amorphous InGaZnO4 (a-InGaZnO4), Ga atom (bonded to 6 O; to 5 O without the defect; 2.60 Å from the defect) at interstitial H (charge -1; as a hydroxyl; nearest metals Zn at 2.2 Å, Ga at 2.2 Å, Ga at 2.6 Å, Zn at 2.8 Å and In at 3.1 Å) / HSE06 on r2SCAN geometries (remark: such values missed their lab check; a learned potential made the glass; metals trap two of the electrons, and in HSE06 such forms are almost never as stable as charge +1; includes a lasting rearrangement of the glass; the sign means little, as η is near 1) / NQCC C_Q for Ga-71: 14.0 MHz
amorphous Ga2O3 (a-Ga2O3), Ga atom (bonded to 4 O; 3.01 Å from the defect) at an O vacancy holding one H (charge +1; as H on metal; the missing O was bonded to 3 Ga; nearest metals Ga at 1.7 Å, Ga at 1.8 Å, Ga at 2.4 Å, Ga at 3.0 Å and Ga at 3.1 Å) / HSE06 on r2SCAN geometries (remark: such values missed their lab check; a learned potential made the glass; includes a lasting rearrangement of the glass) / NQCC C_Q for Ga-71: -8.7 MHz
amorphous Ga-Zn oxide (Ga:Zn = 5:1), Ga atom (bonded to 4 O; 3.07 Å from the defect) at an O vacancy holding two H (charge +2; as one H on metal and a hydroxyl; the missing O was bonded to 3 Ga; nearest metals Ga at 1.8 Å, Ga at 1.9 Å, Ga at 2.2 Å, Ga at 3.4 Å and Ga at 3.7 Å) / LAK on r2SCAN geometries (remark: such values missed their lab check; a learned potential made the glass) / NQCC C_Q for Ga-71: -23.4 MHz
amorphous In-Ga-Zn oxide (In:Ga:Zn = 1:3:2), Ga atom (bonded to 4 O at 1.83 to 1.88 Å) (the higher in coupling of 2 such), defect-free, quenched sample 1 / HSE06 on r2SCAN geometries (remark: such values missed their lab check; a learned potential made the glass) / NQCC C_Q for Ga-71: -15.4 MHz
amorphous In-Ga-Zn oxide (In:Ga:Zn = 2:2:1), Ga atom (bonded to 4 O at 1.82 to 1.97 Å), defect-free, quenched sample 4 / LAK on r2SCAN geometries (remark: such values missed their lab check; a learned potential made the glass) / NQCC C_Q for Ga-71: 31.2 MHz
amorphous 1:2:1 indium-gallium-zinc oxide, Ga atom (bonded to 4 O; 4.00 Å from the defect) at an O vacancy holding two H (charge +2; as one H on metal and a hydroxyl; the missing O was bonded to 1 Ga and 3 Zn; nearest metals Zn at 1.8 Å, Zn at 1.9 Å, Zn at 2.1 Å, Ga at 2.4 Å and In at 3.4 Å) / HSE06 on r2SCAN geometries (remark: such values missed their lab check; a learned potential made the glass) / NQCC C_Q for Ga-71: 11.1 MHz
amorphous 1:3:6 indium-gallium-zinc oxide, Ga atom (bonded to 5 O at 1.88 to 2.10 Å), sample 2, generated by quenching, no defect introduced / LAK on r2SCAN geometries (remark: such values missed their lab check; a learned potential made the glass; the sign means little, as η is near 1) / NQCC C_Q for Ga-71: -19.5 MHz
amorphous 1:4:1 indium-gallium-zinc oxide, Ga atom (bonded to 5 O; 3.97 Å from the defect) at an O vacancy holding one H (charge +1; as H on metal; the missing O was bonded to 1 In and 2 Ga; nearest metals Ga at 1.9 Å, In at 2.5 Å, Ga at 2.9 Å, Ga at 2.9 Å and Ga at 3.3 Å) / HSE06 on r2SCAN geometries (remark: such values missed their lab check; a learned potential made the glass) / NQCC C_Q for Ga-71: -11.1 MHz